## orthorhombic chromium monoboride, double counting: fixed, bands: r2scan, kelvin: 600
r²SCAN+DMFT at 600 K with a fixed double counting, paramagnetic results
charge gap of the paramagnetic DMFT solution: 0.0 eV
m*/m_DFT from DMFT: 1.28
coefficient of the T-linear electronic heat capacity per formula unit in DMFT: 3.7 mJ/(mol K²)
DMFT long-time local moment along one axis in the paramagnetic state, maximum over sites: 0.19 Bohr magnetons
largest instantaneous local magnetic moment along one axis from DMFT: 1.85 Bohr magnetons
experiment: CrB (orthorhombic, Bf type, Cmcm): band gap = 0 eV (metallic, no gap)